{"compound": "AsFSrZn", "space_group": "P4/nmm", "system": "O atom occupying a F lattice site, at the defect's most favorable μ limit", "method": "r2SCAN with HSE06 band edges", "formation energy with Fermi level in mid gap [eV]": -0.13}
{"compound": "Pb4ZrTi3O12", "space_group": "I4mm", "system": "Pb on Zr's site, in the growth that favours it most", "method": "r2SCAN with HSE06 band edges", "formation energy with Fermi level in mid gap [eV]": 0.84}
{"compound": "FNSr2", "space_group": "Fd-3m", "system": "interstitial H atom, at the defect's most favorable μ limit", "method": "r2SCAN with HSE06 band edges", "formation energy with Fermi level in mid gap [eV]": 0.07}
{"compound": "Cs3Y(PO4)2", "space_group": "P21", "system": "Mg on Y's site, site 2a at 0.34 0.79 0.34, in the growth that favours it most", "method": "r2SCAN with HSE06 band edges", "remark": "further charges may be stable", "formation energy with Fermi level in mid gap [eV]": -0.17}
{"compound": "Ba2O3Sr", "space_group": "Immm", "system": "Ba on the Sr site, at the defect's most favorable μ limit", "method": "r2SCAN with HSE06 band edges", "formation energy with Fermi level in mid gap [eV]": -0.06}
{"compound": "GeO8Zr3", "space_group": "I-42m", "system": "Zr on the Ge site, at the defect's most favorable μ limit", "method": "r2SCAN with HSE06 band edges", "remark": "further charges may be stable", "formation energy with Fermi level in mid gap [eV]": 0.75}
{"compound": "At4GeO12", "space_group": "P-1", "system": "Ge on the At site, Wyckoff 2i, x = 0.01, y = 0.72, z = 0.33, at equilibrium with the decomposition phases", "method": "r2SCAN with HSE06 band edges", "formation energy with Fermi level in mid gap [eV]": 1.68}
{"compound": "wolframite-type O4WZn", "system": "F atom occupying an O lattice site, 4g site at (0.28, 0.39, 0.06), under growth conditions most favorable to the defect", "method": "r2SCAN with HSE06 band edges", "remark": "further charges may be stable", "formation energy with Fermi level in mid gap [eV]": -0.86}
{"compound": "ordered GeSe0.25S0.75", "space_group": "P-1", "system": "Fe atom occupying a Ge lattice site, 2i site at (0.38, 0.25, 0.88), under the growth conditions most favorable for the defect", "method": "r2SCAN+rVV10 with HSE06 band edges", "remark": "further charges may be stable", "formation energy with Fermi level in mid gap [eV]": 0.88}
{"compound": "C", "space_group": "Fd-3m", "system": "substitutional Bi atom, at the defect's most favorable μ limit", "method": "r2SCAN with HSE06 band edges", "formation energy with Fermi level in mid gap [eV]": 18.88}
{"compound": "Cd2(SO4)(OH)2", "space_group": "C2/c", "system": "interstitial Cd, in the growth that favours it most", "method": "r2SCAN with HSE06 band edges", "remark": "further charges may be stable", "formation energy with Fermi level in mid gap [eV]": 0.81}
{"compound": "ordered LiTa0.75Nb0.25O3", "space_group": "R3", "system": "Ta on the Nb site, at the defect's most favorable μ limit", "method": "r2SCAN with HSE06 band edges", "formation energy with Fermi level in mid gap [eV]": -0.05}
{"compound": "alpha-O6P2Zn", "system": "N atom occupying an O lattice site, 8f position, fractional coordinates 0.15, 0.49, 0.46, synthesis conditions most favouring the defect", "method": "r2SCAN with HSE06 band edges", "remark": "further charges may be stable", "formation energy with Fermi level in mid gap [eV]": 1.38}
{"compound": "Ba2O3Zn", "space_group": "C2/c", "system": "interstitial H atom, at the defect's most favorable μ limit", "method": "r2SCAN with HSE06 band edges", "formation energy with Fermi level in mid gap [eV]": 0.86}
{"compound": "TbTaO4", "space_group": "C2/c", "system": "Ta on Tb's site, in the growth that favours it most", "method": "r2SCAN with HSE06 band edges", "remark": "further charges may be stable", "formation energy with Fermi level in mid gap [eV]": -0.92}
{"compound": "ilmenite-type LiNbO3", "system": "O vacancy defect, at the defect's most favorable μ limit", "method": "r2SCAN with HSE06 band edges", "remark": "further charges may be stable", "formation energy with Fermi level in mid gap [eV]": -0.36}
{"compound": "Ba4Ga2O7", "space_group": "P21/c", "system": "La atom occupying a Ba lattice site, 4e site, x = 0.25, y = 0.21, z = 0.96, in the growth limit that most favours the defect", "method": "r2SCAN with HSE06 band edges", "formation energy with Fermi level in mid gap [eV]": -0.53}
{"compound": "Ca3Ti2O7", "space_group": "Cmc21", "system": "Nb on Ti's site, in the growth that favours it most", "method": "r2SCAN with HSE06 band edges", "remark": "further charges may be stable", "formation energy with Fermi level in mid gap [eV]": -1.62}
{"compound": "Ag2GeMgO4", "space_group": "I-4", "system": "Sb atom occupying a Ge lattice site, in equilibrium with the competing phases the host would decompose into", "method": "r2SCAN with HSE06 band edges", "formation energy with Fermi level in mid gap [eV]": 1.70}
{"compound": "ordered Ga1.5Al0.5O3", "space_group": "P-1", "system": "Mg atom occupying a Ga lattice site, 2i site at (0.08, 0.32, 0.19), under the growth conditions most favorable for the defect", "method": "r2SCAN with HSE06 band edges", "remark": "further charges may be stable", "formation energy with Fermi level in mid gap [eV]": 0.91}
{"compound": "post-perovskite GeMgO3", "space_group": "Cmcm", "system": "Cr atom occupying a Mg lattice site, at the defect's most favorable μ limit", "method": "r2SCAN with HSE06 band edges", "remark": "further charges may be stable", "formation energy with Fermi level in mid gap [eV]": -0.15}
{"compound": "molybdenite (MoS2)", "space_group": "P63/mmc", "system": "interstitial K atom, at the defect's most favorable μ limit", "method": "r2SCAN+rVV10 with HSE06 band edges", "formation energy with Fermi level in mid gap [eV]": 2.48}
{"compound": "La2O6W", "space_group": "Pmn21", "system": "Nb atom occupying a W lattice site, 4b site (0.17, 0.73, 0.99), under growth conditions most favorable to the defect", "method": "r2SCAN with HSE06 band edges", "remark": "further charges may be stable", "formation energy with Fermi level in mid gap [eV]": 0.30}
{"compound": "alpha-BrNTi", "space_group": "Pmmn", "system": "interstitial H atom, at the defect's most favorable μ limit", "method": "r2SCAN+rVV10 with HSE06 band edges", "formation energy with Fermi level in mid gap [eV]": 0.18}